First-principles data

Within GGA-PBEsol, the (10-10) surface of MnBi (P63/mmc) (14.6 Å film) is found to have a density of states within about 0.2 eV of the Fermi energy of 0.549 states/eV per atom and a maximum site-projected spin moment of 3.410 Bohr magnetons.
Within GGA-PBE, a thin (10-10)-oriented layer of tantalum hemicarbide (approx. thickness 11 Å, W instead of the outermost Ta) is found to have a density of states within about 0.2 eV of the Fermi energy of 0.573 states/eV per atom.
RuMo (P-6m2, no. 187) was studied in r²SCAN, where its density of states within about 0.2 eV of the Fermi energy equals 0.862 states/eV per atom and its avg. Fermi velocity vF equals 5.188 10⁵ m/s.
a (010)-oriented AlCuAg surface (Imm2, no. 44) (d_slab = 7.9 Å) was studied in r²SCAN, where its density of states within about 0.2 eV of the Fermi energy equals 0.305 states/eV per atom.
a (010)-oriented Co2VTiSi2 surface (P2_1/m, no. 11) (d_slab = 3.6 Å) was studied in WC, where its density of states within about 0.2 eV of the Fermi energy equals 0.911 states/eV per atom.
FePt (R-3m, no. 166) was studied in GGA-PBE, where its density of states within about 0.2 eV of the Fermi energy equals 0.812 states/eV per atom, its avg. Fermi velocity vF equals 4.263 10⁵ m/s, its spin polarisation of the electronic states near the Fermi level equals -54.39 % and its maximum site-projected spin moment equals 2.933 Bohr magnetons. Measurements on FePt (chemically ordered) find an ordered moment of 2.8 μB (for Fe, neutron diffraction).
Within GGA-PBE, a (0001)-oriented AlCo2Si2 surface (P-3m1, no. 164) (d_slab = 13.9 Å) is found to have a density of states within about 0.2 eV of the Fermi energy of 0.284 states/eV per atom.
W2GeSi3 (Amm2, no. 38) was studied in GGA-PBEsol (remark: doubtful), where its density of states within about 0.2 eV of the Fermi energy equals 0.114 states/eV per atom.
a (001)-oriented titanium aluminide surface (C2/m, no. 12) (d_slab = 17.3 Å) was studied in optB86b-vdW, where its density of states within about 0.2 eV of the Fermi energy equals 0.818 states/eV per atom.
The (010) surface of Fe3Co2 (Fmmm) (4.0 Å film) was studied in GGA-PBEsol (remark: doubtful), where its density of states within about 0.2 eV of the Fermi energy equals 0.849 states/eV per atom and its spin polarisation of the electronic states near the Fermi level equals -60.86 %.
A two-dimensional crystal of PtZrSe3Te (Cm, no. 8) (1-layer slab) was studied in PBE+D3(BJ) (remark: doubtful: the k-mesh, or the interpolation on it, may be too coarse), where its density of states within about 0.2 eV of the Fermi energy equals 0.253 states/eV per atom.
A two-dimensional crystal of Ti2ZrHfSe8 (P2/m, no. 10) (2-layer) was studied in DFT-LDA (remark: doubtful), where its density of states within about 0.2 eV of the Fermi energy equals 0.169 states/eV per atom.
Within r²SCAN, a (110)-oriented copper(II) selenide surface (F-43m, no. 216) (d_slab = 5.7 Å) is found to have a density of states within about 0.2 eV of the Fermi energy of 1.164 states/eV per atom.
Within r²SCAN, a (0001)-oriented C40 niobium disilicide surface (d_slab = 4.4 Å) is found to have a density of states within about 0.2 eV of the Fermi energy of 0.503 states/eV per atom.
a (010)-oriented titanium monosilicide surface (Cmmm, no. 65) (d_slab = 6.1 Å) was studied in DFT-LDA, where its density of states within about 0.2 eV of the Fermi energy equals 0.735 states/eV per atom.
a (10-10)-oriented NiAs-type SnAu surface (d_slab = 11.3 Å) was studied in PBE+D3(BJ), where its density of states within about 0.2 eV of the Fermi energy equals 0.488 states/eV per atom.
Within GGA-PBE, a (11-20)-oriented TaSi3C4 surface (P3m1, no. 156) (d_slab = 7.9 Å) is found to have a density of states within about 0.2 eV of the Fermi energy of 0.172 states/eV per atom.
Within GGA-PBE, a (001)-oriented dicopper antimonide surface (P4/nmm, no. 129) (d_slab = 18.4 Å) (remark: doubtful) is found to have a density of states within about 0.2 eV of the Fermi energy of 0.382 states/eV per atom.
Within GGA-PBEsol, a (11-20)-oriented Al6YLa surface (P-6m2, no. 187) (d_slab = 9.6 Å) is found to have a density of states within about 0.2 eV of the Fermi energy of 0.578 states/eV per atom.
A thin (111)-oriented layer of tantalum (~10 Å thick) was studied in GGA-PBE, where its density of states within about 0.2 eV of the Fermi energy equals 1.159 states/eV per atom.
Within DFT-LDA, a (010)-oriented C54 titanium disilicide surface (Fddd, no. 70) (d_slab = 6.1 Å) is found to have a density of states within about 0.2 eV of the Fermi energy of 0.629 states/eV per atom.
Within GGA-PBEsol, a (010)-oriented WCoP surface (Pnma, no. 62) (d_slab = 5.6 Å) is found to have a density of states within about 0.2 eV of the Fermi energy of 0.938 states/eV per atom.
Within optB86b-vdW, NiVSi (F-43m, no. 216) is found to have a density of states within about 0.2 eV of the Fermi energy of 1.331 states/eV per atom, an avg. Fermi velocity vF of 1.425 10⁵ m/s, a spin polarisation of the electronic states near the Fermi level of 77.92 % and a maximum site-projected spin moment of 0.744 Bohr magnetons.
Within PBE+D3(BJ), a sheet of TaNb2Se6 (C2/m) (2 layers) is found to have a density of states within about 0.2 eV of the Fermi energy of 0.515 states/eV per atom.
Zn2NiPd (Pmmm, no. 47) was studied in r²SCAN, where its density of states within about 0.2 eV of the Fermi energy equals 0.263 states/eV per atom and its avg. Fermi velocity vF equals 8.406 10⁵ m/s.
Within GGA-PBE, a (001)-oriented palladium surface (d_slab = 7.8 Å) is found to have a density of states within about 0.2 eV of the Fermi energy of 2.170 states/eV per atom.
Within optB88-vdW, the (100) surface of WAl2 (Cmmm) (3.7 Å film) is found to have a density of states within about 0.2 eV of the Fermi energy of 0.784 states/eV per atom.
a (100)-oriented VTaN surface (P4/nmm, no. 129) (d_slab = 7.6 Å) was studied in r²SCAN, where its density of states within about 0.2 eV of the Fermi energy equals 0.678 states/eV per atom.
Within revPBE+D3(BJ), SnGe (P-3m1, no. 164) is found to have a density of states within about 0.2 eV of the Fermi energy of 0.219 states/eV per atom.
Cu4Ni (C2/m, no. 12) was studied in r2SCAN+rVV10, where its density of states within about 0.2 eV of the Fermi energy equals 0.451 states/eV per atom.
a (001)-oriented FeSi-type chromium monosilicide surface (d_slab = 11.4 Å) was studied in GGA-PBEsol (remark: doubtful), where its density of states within about 0.2 eV of the Fermi energy equals 1.031 states/eV per atom.
Within AM05, a (10-10)-oriented magnesium stannide surface (P-62m, no. 189) (d_slab = 19.4 Å) is found to have a density of states within about 0.2 eV of the Fermi energy of 0.423 states/eV per atom.